Computed values

| formula | space group | case | functional | remark | result |
|---|---|---|---|---|---|
| tetragonal magnesium zinc selenide MgZnSe₂ | P4̄m2, no. 115 | Zn-site Rh, an ordered alloy, with the pure elements as reservoirs | HSE06 | a hybrid suits this metal reservoir poorly; not checked against measurements | defect formation energy at mid-gap 2.08 eV; lowest-formation-energy charge state at midgap 0.00 e; defect formation energy at the valence band maximum (q = +1) 1.57 eV; defect formation energy at the valence band maximum (q = 0) 2.08 eV; defect formation energy at the valence band maximum (q = -1) 4.26 eV |
| luzonite AlGa₃As₄ | P4̄3m, no. 215 | Al-site Sr, an ordered alloy, with the pure elements as reservoirs | rev-vdW-DF2 with HSE06 band edges | a lower state may be missing; not converged with the cell's size; not checked against measurements | defect formation energy at mid-gap 1.54 eV; lowest-formation-energy charge state at midgap -1 e |
| rhombohedral barium titanate | R3m, no. 160 | Ti-site Ir, with the pure elements as reservoirs | rev-vdW-DF2 with HSE06 band edges | not checked against measurements | defect formation energy at mid-gap 7.74 eV; lowest-formation-energy charge state at midgap -1 e |
| cadmium telluride | - | Te-site H, with the pure elements as reservoirs | HSE06 | not checked against measurements | defect formation energy at mid-gap 2.35 eV; lowest-formation-energy charge state at midgap 1 e; defect formation energy at the valence band maximum (q = +1) 1.56 eV; defect formation energy at the valence band maximum (q = -1) 4.32 eV |
| rhombohedral Bi₃SbTe₆ | R3̄m, no. 166 | Te-site Ge, an ordered alloy, on the 6c site with 3 Bi neighbours at a mean 3.07 Å, with the pure elements as reservoirs | HSE06 | not checked against measurements | defect formation energy at mid-gap 1.65 eV; lowest-formation-energy charge state at midgap -2 e; defect formation energy at the valence band maximum (q = +4) 1.03 eV; defect formation energy at the valence band maximum (q = -2) 2.37 eV |
| monoclinic scandium aluminum nitride ScAl₇N₈ | Cm, no. 8 | Ar at an interstitial site, an ordered alloy, with the pure elements as reservoirs | HSE06 | a lower state may be missing; not converged with the cell's size; not checked against measurements | defect formation energy at mid-gap 8.97 eV; lowest-formation-energy charge state at midgap 0.00 e; defect formation energy at the valence band maximum (q = 0) 8.97 eV |
| cubic Zn₄SeS₃ | P4̄3m, no. 215 | Se-site O, an ordered alloy, with the pure elements as reservoirs | HSE06 | not checked against measurements | defect formation energy at mid-gap -0.80 eV; lowest-formation-energy charge state at midgap 0.00 e; defect formation energy at the valence band maximum (q = 0) -0.80 eV |
| Ga3AlP4 | P-43m | Re on Ga's site, an ordered alloy, with the pure elements as reservoirs | HSE06 | a hybrid suits this metal reservoir poorly; not checked against measurements | defect formation energy at mid-gap 2.76 eV; lowest-formation-energy charge state at midgap 0.00 e; defect formation energy at the valence band maximum (q = +2) 2.13 eV; defect formation energy at the valence band maximum (q = +1) 2.17 eV; defect formation energy at the valence band maximum (q = 0) 2.76 eV; defect formation energy at the valence band maximum (q = -1) 4.63 eV |
| cubic Al₄Sb₃As | P4̄3m, no. 215 | Al-site Mg, an ordered alloy, with the pure elements as reservoirs | rev-vdW-DF2 with HSE06 band edges | not checked against measurements | defect formation energy at mid-gap 0.20 eV; lowest-formation-energy charge state at midgap -1 e |
| zinc telluride | - | Zn-site Pb, with the pure elements as reservoirs | rev-vdW-DF2 with HSE06 band edges | not checked against measurements | defect formation energy at mid-gap 1.64 eV; lowest-formation-energy charge state at midgap 0.00 e |
| corundum-type gallium oxide | - | Ga-site Li, with the pure elements as reservoirs | rev-vdW-DF2 with HSE06 band edges | not checked against measurements | defect formation energy at mid-gap 2.27 eV; lowest-formation-energy charge state at midgap -2 e |
| stibnite antimony trisulfide | Pnma, no. 62 | Sb-site Ba, on the 4c site with 6 S neighbours at a mean 2.84 Å, with the pure elements as reservoirs | rev-vdW-DF2 with HSE06 band edges | not checked against measurements | defect formation energy at mid-gap -3.74 eV; lowest-formation-energy charge state at midgap -1 e |
| beta-Si3N4 | P63/m | Nb on Si's site, with the pure elements as reservoirs | HSE06 | a hybrid suits this metal reservoir poorly; not checked against measurements | defect formation energy at mid-gap 2.69 eV; lowest-formation-energy charge state at midgap 0.00 e; defect formation energy at the valence band maximum (q = +1) 0.14 eV; defect formation energy at the valence band maximum (q = 0) 2.69 eV; defect formation energy at the valence band maximum (q = -1) 6.60 eV; defect formation energy at the valence band maximum (q = -2) 11.74 eV |
| triclinic Ge₄SeS₃ | P1̄, no. 2 | S-site As, an ordered alloy, on the 2i site with 3 Ge neighbours at a mean 2.44 Å, with the pure elements as reservoirs | r²SCAN+rVV10 with HSE06 band edges | not checked against measurements | defect formation energy at mid-gap 1.01 eV; lowest-formation-energy charge state at midgap -1 e |
| triclinic Ge₄Se₃S | P1̄, no. 2 | Ge-site Mo, an ordered alloy, on the 2i site with 1 S + 2 Se neighbours at a mean 2.53 Å, with the pure elements as reservoirs | rev-vdW-DF2 with HSE06 band edges | not checked against measurements | defect formation energy at mid-gap 1.62 eV; lowest-formation-energy charge state at midgap 0.00 e |
| ferroelectric lithium niobate | - | Ag at an interstitial site, with the pure elements as reservoirs | rev-vdW-DF2 with HSE06 band edges | a lower state may be missing; the guest may have taken a host atom's site; not checked against measurements | defect formation energy at mid-gap 1.90 eV; lowest-formation-energy charge state at midgap 1 e |
| GaAl3P4 | P-43m | interstitial As, an ordered alloy, with the pure elements as reservoirs | HSE06 | a lower state may be missing; not checked against measurements | defect formation energy at mid-gap 3.66 eV; lowest-formation-energy charge state at midgap 1 e; defect formation energy at the valence band maximum (q = +1) 2.50 eV; defect formation energy at the valence band maximum (q = -1) 5.57 eV |
| cubic magnesium zinc selenide MgZn₃Se₄ | P4̄3m, no. 215 | Al at an interstitial site, an ordered alloy, with the pure elements as reservoirs | HSE06 | a lower state may be missing; not checked against measurements | defect formation energy at mid-gap 1.85 eV; lowest-formation-energy charge state at midgap 3 e; defect formation energy at the valence band maximum (q = +3) -2.11 eV |
| rhombohedral Bi2Te3 | R-3m | Ge on Te's site, on the 6c site with 3 Bi + 2 Te neighbours at a mean 3.36 Å, with the pure elements as reservoirs | HSE06 | not checked against measurements | defect formation energy at mid-gap 1.83 eV; lowest-formation-energy charge state at midgap -2 e; defect formation energy at the valence band maximum (q = +4) 0.59 eV; defect formation energy at the valence band maximum (q = -2) 2.69 eV |
| greenockite (cadmium sulfide) | - | Cd-site Gd, with the pure elements as reservoirs | HSE06 | the guest's 4f shell is frozen; not checked against measurements | defect formation energy at mid-gap -3.30 eV; lowest-formation-energy charge state at midgap 1 e; defect formation energy at the valence band maximum (q = +1) -4.41 eV |
| rhombohedral PZT 50/50 | R3m, no. 160 | Zr-site Rh, with the pure elements as reservoirs | r²SCAN with HSE06 band edges | not checked against measurements | defect formation energy at mid-gap 8.09 eV; lowest-formation-energy charge state at midgap -1 e |
| HZO | Cmmm, no. 65 | Hf-site Sr, with the pure elements as reservoirs | rev-vdW-DF2 with HSE06 band edges | not checked against measurements | defect formation energy at mid-gap 3.98 eV; lowest-formation-energy charge state at midgap -2 e |
| cubic Al₈SbAs₇ | F4̄3m, no. 216 | As-site Cl, an ordered alloy, on the 24g site with 4 Al neighbours at a mean 2.47 Å, with the pure elements as reservoirs | rev-vdW-DF2 with HSE06 band edges | not checked against measurements | defect formation energy at mid-gap 0.57 eV; lowest-formation-energy charge state at midgap 0.00 e |
| GaAlSb2 | P-4m2 | Si on Ga's site, an ordered alloy, with the pure elements as reservoirs | HSE06 | not checked against measurements | defect formation energy at mid-gap 1.15 eV; lowest-formation-energy charge state at midgap 1 e; defect formation energy at the valence band maximum (q = +1) 0.60 eV; defect formation energy at the valence band maximum (q = 0) 1.64 eV |
| alpha-quartz germanium dioxide | P3₁21, no. 152 | Zn at an interstitial site, with the pure elements as reservoirs | HSE06 | a lower state may be missing; not checked against measurements | defect formation energy at mid-gap -0.74 eV |
| cubic indium aluminum phosphide InAl₃P₄ | P4̄3m, no. 215 | Al-site Ge, an ordered alloy, with the pure elements as reservoirs | HSE06 | not checked against measurements | defect formation energy at mid-gap 1.56 eV; lowest-formation-energy charge state at midgap 1 e; defect formation energy at the valence band maximum (q = +1) 0.35 eV; defect formation energy at the valence band maximum (q = 0) 2.46 eV |
| ordered inverse spinel zinc orthostannate | P4₁22, no. 91 | Cu at an interstitial site, with the pure elements as reservoirs | r²SCAN with HSE06 band edges | a lower state may be missing; not checked against measurements | defect formation energy at mid-gap 1.16 eV; lowest-formation-energy charge state at midgap 2 e |
| orthorhombic Sb2Se3 | Pnma | Bi on Se's site, on the 4c site with 3 Sb neighbours at a mean 2.87 Å, with the pure elements as reservoirs | rev-vdW-DF2 with HSE06 band edges | a lower state may be missing; not checked against measurements | defect formation energy at mid-gap 1.14 eV; lowest-formation-energy charge state at midgap 1 e |
| alpha-beryllium oxide | - | Be-site Fe, with the pure elements as reservoirs | HSE06 | a hybrid suits this metal reservoir poorly; not checked against measurements | defect formation energy at mid-gap 4.21 eV; lowest-formation-energy charge state at midgap 0.00 e; defect formation energy at the valence band maximum (q = +2) 0.77 eV; defect formation energy at the valence band maximum (q = +1) 0.82 eV; defect formation energy at the valence band maximum (q = 0) 4.21 eV; defect formation energy at the valence band maximum (q = -1) 10.92 eV |
| alpha-GeSe | Pnma | interstitial Ag, with the pure elements as reservoirs | HSE06 | a lower state may be missing; not checked against measurements | defect formation energy at mid-gap 1.12 eV; lowest-formation-energy charge state at midgap 1 e; defect formation energy at the valence band maximum (q = +1) 0.43 eV; defect formation energy at the valence band maximum (q = -1) 2.49 eV |
| 1T-HfS2 | P-3m1 | Ir on Hf's site, with the pure elements as reservoirs | r²SCAN+rVV10 with HSE06 band edges | not checked against measurements | defect formation energy at mid-gap 4.86 eV; lowest-formation-energy charge state at midgap -1 e |
| YAG garnet | - | Al-site Ag, on the 16a site with 6 O neighbours at a mean 1.92 Å, with the pure elements as reservoirs | HSE06 | not checked against measurements | defect formation energy at mid-gap 9.37 eV; lowest-formation-energy charge state at midgap -1 e; defect formation energy at the valence band maximum (q = +2) 7.83 eV; defect formation energy at the valence band maximum (q = +1) 8.59 eV; defect formation energy at the valence band maximum (q = 0) 9.93 eV; defect formation energy at the valence band maximum (q = -1) 12.51 eV |